DFT results

* Al5WNbTi (P4/mmm): HISS density of states within about 0.4 eV of the Fermi energy 0.325 states/eV per atom